Simulation summary

compound; symmetry; functional; result
CoF₆SrZn; #163; r2SCAN+U; "minimum zinc–fluorine bond distance d_min 2.03 angstrom; minimum cobalt–fluorine bond distance d_min 2.04 angstrom; minimum strontium–fluorine bond distance d_min 2.44 angstrom"
LuO₁₂Y₇; #24; r2SCAN; "minimum lutetium–oxygen bond distance d_min 2.21 angstrom; minimum yttrium–oxygen bond distance d_min 2.24 angstrom"
HgCdTe2; Pmn21; r2SCAN+rVV10; "minimum cadmium–tellurium bond distance d_min 2.82 angstrom; minimum mercury–tellurium bond distance d_min 2.82 angstrom"
BaCrO₈P₂; #12; r2SCAN+U; "minimum phosphorus–oxygen bond distance d_min 1.51 angstrom; minimum chromium–oxygen bond distance d_min 1.84 angstrom; minimum barium–oxygen bond distance d_min 2.77 angstrom"
NiAs-type BeTe; -; r2SCAN; minimum beryllium–tellurium bond distance d_min 2.69 angstrom
Cl₉Rb₃Sc₂; #167; r2SCAN+rVV10; "minimum scandium–chlorine bond distance d_min 2.39 angstrom; minimum rubidium–chlorine bond distance d_min 3.49 angstrom"
BLa₆N₃O₆; #63; r2SCAN; "minimum boron–nitrogen bond distance d_min 1.47 angstrom; minimum lanthanum–oxygen bond distance d_min 2.35 angstrom"
RbLiBr2; Cmcm; r2SCAN+rVV10; "minimum lithium–bromine bond distance d_min 2.49 angstrom; minimum rubidium–bromine bond distance d_min 3.43 angstrom"
double perovskite Cs₂F₆NaSc; -; r2SCAN; "minimum scandium–fluorine bond distance d_min 2.03 angstrom; minimum sodium–fluorine bond distance d_min 2.38 angstrom; minimum cesium–fluorine bond distance d_min 3.12 angstrom"
Mo₂Te₆W; #156; r2SCAN+rVV10; "minimum molybdenum–tellurium bond distance d_min 2.72 angstrom; minimum tungsten–tellurium bond distance d_min 2.72 angstrom"
rutile NbO2; P42/mnm; r2SCAN; minimum niobium–oxygen bond distance d_min 2.01 angstrom
inverse spinel Mg2SnO4; Imma; r2SCAN; "minimum magnesium–oxygen bond distance d_min 1.99 angstrom; minimum tin–oxygen bond distance d_min 2.03 angstrom"
InO₉V₃; #15; r2SCAN; "minimum vanadium–oxygen bond distance d_min 1.65 angstrom; minimum indium–oxygen bond distance d_min 2.13 angstrom"
Ba₂CeO₆Ta; #12; r2SCAN+U; "minimum tantalum–oxygen bond distance d_min 2.00 angstrom; minimum cerium–oxygen bond distance d_min 2.36 angstrom; minimum barium–oxygen bond distance d_min 2.71 angstrom"
AgI₂Tl; #140; r2SCAN+rVV10; "minimum silver–iodine bond distance d_min 2.87 angstrom; minimum thallium–iodine bond distance d_min 3.59 angstrom"
Sr2FeOsO6; Fm-3m; r2SCAN+U; "minimum osmium–oxygen bond distance d_min 1.95 angstrom; minimum iron–oxygen bond distance d_min 1.99 angstrom; minimum strontium–oxygen bond distance d_min 2.79 angstrom"